Simulation summary

| formula | space group | functional | result |
|---|---|---|---|
| Y2Rh3Zn | R-3m | r2SCAN meta-GGA | color coordinate L* 81; colour parameter a* -2; color parameter b* -2; C* (CIELAB color) 3 |
| BiCoPtO6 | P-31c | r2SCAN+U | avg. Bader charge (Bi) 2.39 e; avg. Bader charge (Co) 1.57 e; avg. Bader charge (Pt) 1.79 e; avg. Bader charge (O) -0.96 e |
| RhIr2Zn | C2/m | r2SCAN meta-GGA | average interband contribution to Im(ε) in the 800–2500 nm range 76 |
| Y3Ru | Cmcm | r2SCAN meta-GGA | average Bader volume of Y 23.0 Å³; average Bader volume of Ru 38.6 Å³ |
| CsNb6S8 | P-3 | r2SCAN meta-GGA | cesium electric field gradient (Vzz) 15.7 ×10²¹ V/m²; η of the EFG at Cs 0.00; magnitude of CQ(Cs) 1.30 MHz; frequency of the uppermost Cs NQR line 0.279 MHz; niobium electric field gradient (Vzz) -3.89 ×10²¹ V/m²; η of the EFG at Nb 0.60 |
| RbSb2(PO4)(SO4)2 | P-1 | r2SCAN meta-GGA | energy separation between the two highest valence bands 0.01 eV |
| Mn2Pd8In | C2/m | r2SCAN meta-GGA | Mn–Pd nearest-neighbor distance 2.68 Å; Pd–In nearest-neighbor distance 2.74 Å |
| CuRh3O6 | Cmmm | r2SCAN+U | Rh–O nearest-neighbor distance 1.89 Å; Cu–O nearest-neighbor distance 2.06 Å |